- an As vacancy with added Cl near the interface of Al2O3 on cation-terminated In0.5Ga0.5As(001), 2.0 Å into the In0.5Ga0.5As from interface 1, the upper cation-terminated (001) face of In0.5Ga0.5As against Al2O3: HSE06 (remark: one site in one model; not checked against measurements) dissociation energy for release of a free Cl atom, defect charge q = +2 in both initial and final states 4.65 eV
- V_O + Cl near the interface of o-HfO₂(100) on amorphous SiO₂, orthorhombic HfO₂ side, distance to interface 1 = 0.7 Å: HISS (remark: one site in one model; not checked against measurements) dissociation energy for release of a free Cl atom, defect charge q = +1 in both initial and final states 3.32 eV, dissociation energy for release of a free Cl atom, defect charge q = 0 in both initial and final states 2.55 eV, binding energy (positive if bound) relative to a free Cl atom (Fermi level at the CBM of orthorhombic HfO2) 3.26 eV
- sulfur vacancy with an added chlorine atom near the interface of amorphous Al₂O₃ deposited on monolayer MoS₂, interface 1, 1.5 Å deep in the monolayer MoS₂: HISS (remark: one site in one model; a broken-symmetry spin state; not checked against measurements) dissociation energy for release of a free Cl atom, defect charge q = -1 in both initial and final states 2.48 eV, dissociation energy for release of a free Cl atom, defect charge q = -2 in both initial and final states 2.05 eV
- regular Si–Si bond with an extra Cl near the interface of SiO₂ on Si₀.₇₅Ge₀.₂₅(001) strained to the silicon lattice, at a depth of 1.6 Å in the Si₀.₇₅Ge₀.₂₅ from interface 1: r2SCAN (remark: one site in one model; the passivant doesn't stay bonded at the defect; its depth differs with its charge; not checked against measurements) Cl removal energy referenced to the free atom at EF = (Ec + Ev)/2 of Si₀.₇₅Ge₀.₂₅ (positive if bound) 1.87 eV, Cl binding energy Eb (free-atom reference, positive if bound, EF at the Si₀.₇₅Ge₀.₂₅ CBM) 2.15 eV